Calculated properties

zinc- and titanium-codoped wurtzite Al<sub>0.67</sub>Sc<sub>0.33</sub>N, with 4.17% and 4.17% of cation sites occupied, respectively, stress-free, Al<sub>28</sub>Sc<sub>16</sub>Ti<sub>2</sub>Zn<sub>2</sub>N<sub>48</sub> SQS supercell, one configuration | HSE06 hybrid DFT (remark: the same calculation in r2SCAN+rVV10 missed its lab check) | thickness coupling coefficient kt²: 23.2 %
single gas-phase pair of neutral H and P atoms, lowest state identified, atoms colliding head-on, vs. initial relative kinetic energy | scalar-relativistic CCSD(T) (remark: not checked against measurements) | closest-approach distance at 1000 eV: 0.1138 angstrom | closest-approach distance at 3000 eV: 0.0518 angstrom
single gas-phase pair of neutral Rb and Nb atoms, lowest electronic state found, classical scattering, repulsive part of the potential, vs. center-of-mass energy | scalar-relativistic CCSD(T) (remark: not checked against measurements; less sure, as one determinant describes the pair poorly) | elastic momentum-transfer cross section Q<sub>m</sub> at 100 eV: 5.01 Å² | elastic momentum-transfer cross section Q<sub>m</sub> at 300 eV: 3.10 Å² | elastic momentum-transfer cross section Q<sub>m</sub> at 1000 eV: 1.63 Å² | elastic momentum-transfer cross section Q<sub>m</sub> at 3000 eV: 0.847 Å²
bond scission of adsorbed RuO(C<sub>6</sub>H<sub>6</sub>) that gives Ru(C<sub>6</sub>H<sub>6</sub>)* and O* on ruthenium (10-11) | harmonic transition-state theory on optB88-vdW//rev-vdW-DF2 (remark: the same calculation in rev-vdW-DF2 missed its lab check on barriers; close to its periodic image, so may depend on the cell's size) | log10 of the forward rate constant in s⁻¹ at 200 °C: 9.6 | log10 of the forward rate constant in s⁻¹ at 300 °C: 10.2 | log10 of the forward rate constant in s⁻¹ at 400 °C: 10.6 | log10(k<sub>rev</sub>/s⁻¹) at 300 °C, per site at unit coverages: 8.6
bare TiN(100) slab, reaction Mo(cht)(CO)3 → MoC10H8O3* (in which its C bonds to the surface's N; Mo(cht)(CO)3 = tricarbonyl(cycloheptatriene)molybdenum), 1.16 nm² supercell | optB88-vdW//r2SCAN+rVV10 (remark: r2SCAN+rVV10 missed its lab check on barriers; the adsorbed molecule has a nearly broken bond) | activation barrier relative to the adsorbed state: 1.33 eV
gaseous 2,2,6,6-tetramethyl-3,5-heptanedione (enol) (Hthd), C atom (bonded to 4 C; C-C 1.53 to 1.54 Å), molecule in vacuo | PBEsol ΔSCF on r2SCAN+rVV10 geometries | vacuum-referenced C 1s core-level binding energy calibrated against one experimental peak: 290.85 eV | C 1s CLS relative to C coordinated to 4 H in an isolated CH<sub>4</sub> molecule: 0.01 eV
amorphous In<sub>2</sub>O<sub>3</sub>, In atom (with a share of the trapped electrons; neighbours O at 2.16, 2.19, 2.24, 2.28 and 2.36 Å; nearest metal In at 3.07 Å; 1.8 Å from the defect) at an O vacancy (charge 0; the missing O was bonded to 4 In; nearest metals In at 1.6 Å, In at 1.8 Å, In at 2.4 Å, In at 2.5 Å and In at 3.7 Å) | LAK ΔSCF on r2SCAN geometries (remark: not checked against measurements; a learned potential made the glass) | In 3d XPS binding energy shift vs. the mean over In atoms in the defect-free film: -0.30 eV
reaction Mo((CH3)3CN)2(N(CH3)2)2(g) + 2 SiH3CH3(g) → MoSi2(s) + 2 CH3C(CH2)CH3(g) + 2 CH3NCH2(g) + 2 HCN(g) + 7 H2(g) | ωB97M(2) with measured sublimation enthalpies and rev-vdW-DF2's formation energy of the solid (remark: the same calculation in ωB97M-V missed its lab check) | reaction enthalpy at 298 K: 4.82 eV
the intermediate in the aqueous oxidation of the Si-C bond of Si(OH)3-CH2SiH3 (a cluster model of SiC or SiCO) by peracetic acid, 3 further explicit waters, etchant at 1 mol/L, multistep oxidation; at this point: adduct | ωB97M-V/SMD//B3LYP-D4 | Si-C Wiberg bond order (bond to the leaving group): 0.75 | q<sub>IAO</sub>(central Si): 1.77 e | IAO-derived partial atomic charge on the C being displaced: -1.11 e
a-Si<sub>3</sub>N<sub>4</sub> slab terminated by NH<sub>2</sub> (4.3 nm⁻²) and NH (4.3 nm⁻²), reaction C2H5S2* + H* → ethanedithiol at a full inhibitor layer of 1,2-ethanedithiol (bound by ethanedithiol + NH2* → C2H5S2* + NH3; 3.4 per nm²), 1.16 nm² supercell | transition-state theory on ωB97M-V//r2SCAN+rVV10 (remark: r2SCAN+rVV10 missed its lab check on layers' densities and losses; a lower path may exist; its edge-sharing tetrahedra may be unusually reactive; one patch of a glass that a learned potential made; the adsorbed product is no minimum; the products lie above the transition state; the reference surface relaxed to a lower form; the slab has a lower form; with estimated vibrations) | log10(r<sub>net</sub> / s⁻¹) per site at 150 °C, competing reactions neglected: -23.8 | log10(r<sub>net</sub> / s⁻¹) per site at 250 °C, competing reactions neglected: -15.9 | log10(r<sub>net</sub> / s⁻¹) per site at 350 °C, competing reactions neglected: -10.6 | log10(r<sub>net</sub> / s⁻¹) per site at 450 °C, competing reactions neglected: -6.8
rutile germanium oxide in P4<sub>2</sub>/mnm, missing oxygen atom, in the q = +2 charge state | r2SCAN meta-GGA (remark: such values missed their lab check) | initial-state Ge 2p core-level binding-energy shift relative to the perfect crystal, averaged over 2 atoms 2.1 Å from the defect center: 1.09 eV | Ge 2p binding energy shift relative to defect-free bulk in the initial-state approximation (single atom 2.2 Å from the defect centre): 0.90 eV | O 1s binding energy shift relative to defect-free bulk in the initial-state approximation (single atom 2.2 Å from the defect centre): 1.32 eV | initial-state O 1s core-level binding energy shift relative to the pristine crystal, averaged over 4 atoms at 2.6 Å from the defect center (lower value of 2 inequivalent site types at that distance): 0.82 eV | initial-state ΔE<sub>B</sub>(O 1s) w.r.t. perfect crystal (avg. of 4 atoms at r = 2.6 Å from defect center, higher-valued of 2 site types at this r): 0.90 eV | initial-state O 1s core-level binding-energy shift relative to the perfect crystal, averaged over 2 atoms 2.9 Å from the defect center: 0.75 eV
GaN(0001)–Al<sub>2</sub>O<sub>3</sub> interface structure, O atom (bonded to 3 Al at 1.74 to 1.88 Å; 2.7 Å from the defect's centre; 2.9 Å into the amorphous Al2O3 from the interface at the Ga face (0001) of GaN) at an O vacancy (charge 0; 4.8 Å into the amorphous Al2O3 from the interface at the Ga face (0001) of GaN) in a stack | PBEsol ΔSCF on HSE06 geometries (remark: atoms' shifts narrowly missed their lab check; one small model of the interface; the glass has partly ordered) | ΔBE(O 1s) vs. the interior mean of defect-free amorphous Al<sub>2</sub>O<sub>3</sub>: -0.87 eV | initial-state contribution to the O 1s core-level shift relative to the mean line position inside defect-free amorphous Al<sub>2</sub>O<sub>3</sub>: -0.70 eV | O 1s CLS, screening part (ref. mean line inside defect-free a-Al<sub>2</sub>O<sub>3</sub>): -0.17 eV
gas-phase ion-pair formation e⁻ + Mo(NtBu)2Br → Mo(NtBu)2⁺ + Br⁻ + e⁻ | B2GP-PLYP-D3(BJ)//ωB97X-D3(BJ) (remark: not checked against measurements; spin-contaminated) | minimum energy thermochemically required for the reaction at 0 K: 7.49 eV
M-phase (P21/c) ZrO<sub>2</sub> (011) film with 8 layers of metal ions and vacuum on both sides, uncapped, biaxial strain: +1.5% | r2SCAN+rVV10 (remark: the same calculation in HSE06 missed its lab check; the k-mesh can miss a band edge) | ionisation potential from the bulk valence band maximum averaged over the two faces: 6.17 eV
amorphous Hf2Si2O5N2, reaction Si-N + H2O → Si-OH + H-N of one molecule with one Si-N bond, at one 1.7 Å bond picked as typical, with the attacked Si bonded to 2 O and 2 N, and the leaving N to 3 Si at angles of 122° and 123° to the bond | transition-state theory on r2SCAN+rVV10 (remark: not checked against measurements; a learned potential made the glass; other bonds change too; the search is unsure in glasses with a metal; the highest of 2 saddles; includes the molecule's move from another atom, where it may react more easily; rough, as the saddle's unstable mode wasn't resolved; the attacked bond doesn't fully break; a higher saddle may lie on the way; no tunnelling or back reaction) | common logarithm of the rate constant in s⁻¹ at T = 400 °C, given a molecule neighboring the bond: -7.8 | common logarithm of the rate constant in s⁻¹ at T = 900 °C, given a molecule neighboring the bond: 1.0
Pca2₁ ZrO<sub>2</sub> with 12.5% Ce on the cation sites, (001) layer biaxially strained by 0%, one Zr<sub>28</sub>Ce<sub>4</sub>O<sub>64</sub> quasirandom cell, no configurational averaging | GGA-PBEsol (remark: not checked against measurements) | unit-cell dimension a: 5.290 angstrom | b-axis lattice constant: 5.102 angstrom | unit-cell dimension along the c axis: 5.129 angstrom
gas-phase dissociative electron attachment e⁻ + BH2(OiPr) → BH(OiPr) + H⁻ | ωB97M-V//ωB97X-D3(BJ) (remark: not checked against measurements) | minimum energy thermochemically required for the reaction at 0 K: 3.70 eV
the reaction RhO(CH2CHCHCH2)* → Rh(CH2CHCHCH2)* + O* on Rh(211) | harmonic transition-state theory on RPBE//rev-vdW-DF2 | log10 of the forward rate constant in s⁻¹ at 200 °C: 11.6 | log10 of the forward rate constant in s⁻¹ at 300 °C: 11.9 | log10 of the forward rate constant in s⁻¹ at 400 °C: 12.1 | log10(k<sub>rev</sub>/s⁻¹) at 300 °C, per site at unit coverages: 7.1
hydroxylated m-HfO<sub>2</sub>(-111) with terminal and bridging OH coverages of 2.3 and 2.3 nm⁻², C atom (bonded to 2 O and C) of intact adsorbed EtCOOH, adsorbate coverage of 0.76 per nm² | r2SCAN ΔSCF on r2SCAN+rVV10 geometries (remark: its lab check passed, but had no case like this; at best metastable, as a reacted form is lower; less sure, as electrons probably drifted into a level that the hole pulls down) | C 1s core ionization energy (relative to the vacuum level of the surface with no adsorbate, calibrated using one experimental peak): 294.17 eV
short-circuited capacitor of tetragonal P4mm PbTiO<sub>3</sub>(001) with Ni-terminated NiAl(001) electrodes, thickness 17 cation planes, terminated by TiO<sub>2</sub>, NiAl in the CsCl structure strained to match the ferroelectric, abrupt junctions, single-domain state | r2SCAN+rVV10 (remark: not checked against measurements; carriers spilled into the film in r2SCAN+rVV10, so barriers and fields reflect a pinned band edge, not the interface) | thickness-direction zero-field polarization of the structure midway through the film: 72.3 μC/cm2 | electric displacement at the centre of the film: 70.2 μC/cm2
Mo(NMe2)4 adsorbed on bare W(110), coverage 0.88 per nm², intact | r2SCAN+rVV10 (remark: partly dissociated, with a bond stretched by over 18%; at best metastable, as a reacted form is lower in r2SCAN+rVV10) | shortest bond from adsorbate Mo to surface W: 2.62 angstrom | shortest bond from adsorbate N to surface W: 2.16 angstrom | largest change in molybdenum-nitrogen bond length on adsorption: 0.427 angstrom | largest change in carbon-nitrogen bond length on adsorption: 0.028 angstrom | largest change in carbon-hydrogen bond length on adsorption: 0.021 angstrom
amorphous WO<sub>3</sub> slab model of tungsten native oxide with 4.1 OH/nm² relative to an amorphous SiO<sub>2</sub> slab with 4.1 OH/nm², initial uptake of (cyclopentadienyl)trimethoxohafnium with no inhibitor, precursor supplied at 10 Pa | transition-state theory on r2SCAN+rVV10 (no better than guessing on published processes) (remark: this method missed its lab check on sticking probabilities; first steps on ideal surfaces, not a film's selectivity; one patch of a glass that a learned potential made; the slab has a lower form; this approach missed its lab check on selectivity; uptake on oxidised W may be too high) | log10 of the uptake rate on oxidised W over that on SiO<sub>2</sub> at 150 °C: 0.0 | log10 of the uptake rate on oxidised W over that on SiO<sub>2</sub> at 250 °C: 0.0 | log10 of the uptake rate on oxidised W over that on SiO<sub>2</sub> at 350 °C: 0.6
unsupported 8-cation-layer (101) slab cleaved from ferroelectric o-Hf<sub>0.5</sub>Zr<sub>0.5</sub>O<sub>2</sub> (Pca21), polar axis along c, alternating Hf and Zr planes, 4 H<sub>2</sub>O adsorbed per 37 Å² surface cell on each side | PBEsol on r2SCAN+rVV10 geometries (remark: not checked against measurements; it may have no barrier to the lower form; some molecules are loosely bound and turn easily; sensitive to the arrangement of H; only metastable) | vacuum level difference between the polar faces (positive minus negative): -2.05 eV
(CH<sub>3</sub>)<sub>3</sub>CNH<sub>2</sub> adsorbate on Ni(111) | r2SCAN+rVV10//rev-vdW-DF2 (remark: the same calculation in rev-vdW-DF2 missed its lab check on binding energies) | adsorption Gibbs free energy ΔG<sub>ads</sub>(T, p) at T = 200 °C and p = 10 Pa, harmonic approximation: -0.04 eV | adsorption Gibbs free energy ΔG<sub>ads</sub>(T, p) at T = 300 °C and p = 10 Pa, harmonic approximation: 0.22 eV | adsorption Gibbs free energy ΔG<sub>ads</sub>(T, p) at T = 400 °C and p = 10 Pa, harmonic approximation: 0.48 eV
α-AlF3(01-12) with one added AlF3 unit, reaction Al(HCOO)2* + F* + HCOOH(g) → Al(HCOO)3* + HF(g) at the added Al atom (originally bonded to 5 F), 1.92 nm² cell | ωB97M-V//r2SCAN+rVV10 (remark: not checked against measurements; a state may be metastable) | ΔE of ligand uptake: 0.29 eV
second intermediate in the aqueous cleavage of the Si-Si bond of Si(SiH3)2(OH)-SiH3 (a cluster model of silicon) by F⁻ with NH4⁺, 3 further explicit waters, etchant at 1 mol/L, its parts already together, associative path; at this point: with the bond broken and a new group on the center | ωB97M-V/SMD//B3LYP-D4 | q<sub>IAO</sub>(central Si): 1.08 e | IAO-derived partial atomic charge on the Si being displaced: -0.20 e | Wiberg bond index of the newly formed Si–F bond: 0.57
subsurface interstitial H under the Al-terminated Al3Ta(110) surface, 1.4 H atoms/nm², most stable site up to 2.15 Å deep | rev-vdW-DF2 | maximum displacement of the host atoms: 0.09 angstrom | energy cost of distorting the host lattice: 0.16 eV
amorphous SiO2 with 4.1 F per nm², surface O atom (bonded to Si, and to Al of the adsorbate; 2.1 Å below the adsorbate-free surface's top heavy atom) beside reacted AlMe2Cl (split into CH3AlCl (on O) and CH3 (on Si)), coverage 0.69 per nm² | PBEsol ΔSCF on r2SCAN+rVV10 geometries (remark: its lab check passed, but had no case like this; one small patch, and a learned potential made the glass; the surface is metastable, as it has a lower form; other products may be lower) | O 1s core ionization energy (relative to the vacuum level of the surface with no adsorbate, calibrated using one experimental peak): 537.37 eV | O 1s chemical shift referenced to the substrate's own O 1s line: -1.40 eV
Na3Hg2 in P42/mnm, r2SCAN structure | PBEsol + Boltzmann transport with a constant relaxation time (remark: the same calculation in r2SCAN missed its lab check on Hall coefficients for a constant mean free path; so anisotropic that a polycrystal's value can lie far from the mean) | weak-field ordinary Hall coefficient at 295 K with the magnetic field along the a axis: 0.501 ×10⁻¹⁰ m³/C | weak-field ordinary Hall constant at 295 K for a c-axis field (positive if hole-like): -10.8 ×10⁻¹⁰ m³/C | ordinary Hall effect (OHE) coefficient averaged over orientations at 295 K (weak field, negative for electrons): -3.27 ×10⁻¹⁰ m³/C
gas-phase dissociative electron attachment e⁻ + SnMe3 → SnMe2⁻ + CH3 | PBE0-D3(BJ)//ωB97X-D3(BJ) (remark: not checked against measurements) | minimum energy thermochemically required for the reaction at 0 K: 0.91 eV
Nb (niobium metal) in Im-3m, sheared along [11-1] on (123), cell otherwise free to relax | RPBE | true shear stress at a shear strain of 21%: 7.90 GPa | true shear stress at a shear strain of 24.5%: 8.68 GPa | true shear stress at a shear strain of 26.2%: 8.63 GPa
WF<sub>6</sub>/β-Mo<sub>2</sub>N(001) adsorption system, bare surface, molecular adsorption, coverage 0.69 nm⁻² | r2SCAN+rVV10 (remark: the surface is metastable, as it has a lower form) | adsorbate charge state from Bader charge analysis (net charge, electron gain negative): -1.37 e | ΔWF on adsorption: 1.11 eV